r2SCAN meta-GGA predicts that a substitutional Cd impurity at the Zr site in ZrN (space group Fm-3m, #225) (remark: not checked against measurements) has a solution energy (against bulk Cd and bulk Zr) of 4.58 eV.

PBEsol on rescaled r²SCAN geometries predicts that F bound to the Ni vacancy in Ni2Al3 (space group P-3m1, #164) (Ni vacancy creation plus F insertion beside 2 Al, chemical potentials set by F2 gas and pure nickel) (remark: not checked against measurements) has a solution energy (without zero-point energy) of -1.28 eV and a solution energy (with zero-point energy from r2SCAN) of -1.26 eV.

RPBE on r²SCAN geometries predicts that Sc on Ir's site in Ir (space group Fm-3m) (remark: not checked against measurements) has a solution energy (against bulk Sc) of -2.20 eV.

optB86b-vdW on r²SCAN geometries predicts that a substitutional Ag impurity at the N site in VN (space group P-6m2, #187) (Δμi ≤ 0 and vacancy E_f ≥ 0 as the only bounds on the rich limits, no limits from other compounds) (remark: not checked against measurements) has a solution energy (V-rich, Ag from bulk Ag) of 9.09 eV and a solution energy (N-rich, Ag from bulk Ag) of 11.83 eV.

r2SCAN meta-GGA predicts that F in an interstitial position in NbB2 (space group P6/mmm, #191) (energetically favored site, fluorine surrounded by 1 B, supplied by HF decomposition giving off H2) (remark: not checked against measurements; the real crystal is probably full of vacancies, unlike this ideal one) has a solution energy (without zero-point energy) of 6.12 eV and a solution energy (with zero-point energy) of 6.09 eV.

r2SCAN meta-GGA predicts that a substitutional Zr impurity at the Ru site in RuAl (space group Pm-3m, #221) (Δμi ≤ 0 and vacancy E_f ≥ 0 as the only bounds on the rich limits, no limits from other compounds) (remark: not checked against measurements) has a solution energy (Ru-rich, Zr from bulk Zr) of 0.38 eV and a solution energy (Al-rich, Zr from bulk Zr) of -1.04 eV.

r²SCAN+rVV10 on r²SCAN geometries predicts that an excess Ta atom dissolved in fluorosilicate glass (SiOF) at 7% F (charge state +3, EF at midgap, averaged over the lowest-energy site of each cell) (remark: not checked against measurements; the glass is a bond-switching model) has a solution energy (against bulk Ta) of 7.02 eV and a solution energy (against a free Ta atom) of -1.29 eV.

r2SCAN meta-GGA gives Au interstitial in a-Si2N2O (charge state +1, EF at midgap, averaged over the lowest-energy site of each cell) (remark: not checked against measurements; a learned potential made the glass) a solution energy (against bulk Au) of 2.69 eV and a solution energy (against a free Au atom) of -0.74 eV.

r2SCAN meta-GGA predicts that a substitutional Re impurity at the Pt site in PtAl2 (space group Fm-3m, #225) (Δμi ≤ 0 and vacancy E_f ≥ 0 as the only bounds on the rich limits, no limits from other compounds) (remark: not checked against measurements) has a solution energy (Pt-rich, Re from bulk Re) of 3.70 eV and a solution energy (Al-rich, Re from bulk Re) of 0.80 eV.

r2SCAN meta-GGA gives Br bound to the N vacancy in TaN (space group P-6m2, #187) (6 Ta and 8 N around Br, counting N vacancy formation relative to pure N, Br supplied by HBr with loss of H2) (remark: not checked against measurements) a solution energy (without zero-point energy) of 8.92 eV and a solution energy (with zero-point energy) of 8.95 eV.

r2SCAN meta-GGA predicts that an interstitial Fe solute atom in organically modified silicate glass (SiCOH) with two methyl groups to every three Si (charge state +1, EF at midgap, averaged over the lowest-energy site of each cell) (remark: not checked against measurements; the glass is a bond-switching model) has a solution energy (against bulk Fe) of 3.02 eV and a solution energy (against a free Fe atom) of -1.60 eV.

optB86b-vdW on r²SCAN geometries predicts that a substitutional Cu impurity at the Si site in ZrSi2 (space group Cmcm, #63) (lowest-energy inequivalent site, rich limits bounded by the elemental phases or spontaneous vacancy formation, competing compounds not considered) (remark: not checked against measurements) has a solution energy (Zr-rich, Cu from bulk Cu) of -0.84 eV and a solution energy (Si-rich, Cu from bulk Cu) of 0.17 eV.